First-principles data

When IrC4N2H4Br2 (Cmmm) is calculated with rVV10, the Hill-averaged shear modulus GH is 16.90 GPa, the modulus of elasticity (Hill average) is 43.89 GPa and the Hill-averaged Poisson ratio is 0.299.

We ran DFT-PBEsol on PtZr3S6Se2 (R-3m) (remark: doubtful: the gap is so narrow that the bands may be crossed or inverted) and found that its calculated smallest valence-to-conduction band gap at the same k-point is 0.276 eV.

When ordered Cs0.25Rb0.25K0.5CaAs (I4mm) is calculated with DFT-r2SCAN, the reciprocal of the direction-averaged inverse hole effective mass is 1.023 mₑ.

We ran PET-MAD-S 1.6 (machine-learned potential) on CoNi5S8 (F-43m) (+2.4% uniaxial strain along [110]) and found that its strain energy is 3.755 meV atom⁻¹ and its σ (uniaxial, tension positive) is 3.386 GPa.

When Hf2NiSi2 (C2/m) (+1.2% biaxial strain in the (001) plane) is calculated with DFT-HSE06, the average volume per atom is 15.7 Å³/atom.

When ordered Zr0.5Ti0.5NiSi (R3m) (on the lattice of ZrTiPt2Si2) is calculated with SevenNet-0+D3(BJ) (machine-learned potential), the Hill-averaged shear modulus GH is 33.29 GPa, the modulus of elasticity (Hill average) is 87.22 GPa, the elastic tensor component C11 is 118.9 GPa, the elastic tensor component C12 is 47.93 GPa, the elastic tensor component C13 is 61.10 GPa and the elastic tensor component C33 is 110.6 GPa.

We ran PBEsol+D3(BJ) on CdLi2S4Sn (I-42m) and found that its softest optical mode frequency at q = 0 (negative if unstable) is 68.23 1/cm.

When TlNaBi2Ti4O12 (Amm2) is calculated with DFT-PBEsol, the average volume per atom is 13.0 Å³/atom.

We ran CHGNet 0.3.0 (machine-learned potential) on CGe7 (P-43m) and found that its average volume per atom is 20.2 Å³/atom.

When CrIr5 (P-62m) is calculated with PET-OMat-S (machine-learned potential), the Hill-averaged shear modulus GH is 152.2 GPa, the modulus of elasticity (Hill average) is 395.6 GPa, the elastic tensor component C11 is 559.4 GPa, the elastic tensor component C12 is 219.2 GPa, the elastic tensor component C13 is 199.1 GPa and the elastic tensor component C33 is 604.7 GPa.

We ran HSEsol on Sb2Sr2Zn (Cmc2_1) and found that its calculated smallest valence-to-conduction band gap at the same k-point is 1.077 eV.

We ran DFT (LDA) on Ru2Nb2C3 (C2/m) (+2% biaxial strain in the (010) plane) and found that its calculated band gap Eg is 0.00 eV.